First-principles data

Sn2Si3CGe4 (space group Imm2, No. 44) by PBEsol -> formation enthalpy 0.28 eV/atom
Pb2LaNbO6 (space group C2/m, No. 12) by AM05 -> formation enthalpy -2.27 eV/atom
NaYSe2 (space group R-3m, No. 166) by MACE-MPA-0+D3(BJ) (machine-learned potential) -> formation enthalpy -1.78 eV/atom
ordered HfTa0.5Nb0.5C2 (space group Imma, No. 74), Imma order with 62% unlike pairs by revPBE (remark: doubtful: it includes the strain energy of another functional's geometry) -> formation enthalpy -0.81 eV/atom
Mg2Co3Ni3C2 (space group P4mm, No. 99) by LDA (remark: doubtful: it includes the strain energy of another functional's geometry) -> formation enthalpy -0.17 eV/atom
HfGeSiS6 (space group P2, No. 3) by PBE -> formation enthalpy -0.54 eV/atom
δ-molybdenum mononitride (space group P63mc, No. 186) by vdW-DF (remark: doubtful: it includes the strain energy of another functional's geometry) -> formation enthalpy -0.58 eV/atom; vs expt.: MoN (phase not stated): formation enthalpy -17 kcal/mol
disodium disilicate (space group P4/mmm, No. 123) by PBE -> formation enthalpy -2.16 eV/atom; vs expt.: Na2Si2O5 (monoclinic, P21/c): formation enthalpy -2473.6 kJ/mol (298 K)
ordered AlP0.25As0.75 (space group P-43m, No. 215) by r²SCAN -> formation enthalpy -0.66 eV/atom
SnCN2H5Br3 (space group Amm2, No. 38) by PET-OMat-S (machine-learned potential) (remark: doubtful: it relaxed to a cell whose proportions differ from the given one's by over 8%) -> formation enthalpy -0.55 eV/atom
ordered Pd2Ge0.5Sn0.5 (space group P-6m2, No. 187) by PBE (remark: doubtful: it includes the strain energy of another functional's geometry) -> formation enthalpy -0.40 eV/atom
KLiTa2O6 (space group R32) by PBE -> formation enthalpy -2.60 eV/atom
NaAsSSe (space group R3m, No. 160) by PET-OMAD-S+D3(BJ) (machine-learned potential) -> formation enthalpy -0.61 eV/atom
ordered AlSe0.75S0.25 (space group P3m1, No. 156) by PBE+D3(BJ) -> formation enthalpy -0.71 eV/atom
Cd5Al3 (space group Amm2, No. 38) by optB86b-vdW (remark: doubtful: it includes the strain energy of another functional's geometry) -> formation enthalpy 0.14 eV/atom
MgAgCdSn (space group F-43m, No. 216) by revPBE+D3(BJ) -> formation enthalpy 0.00 eV/atom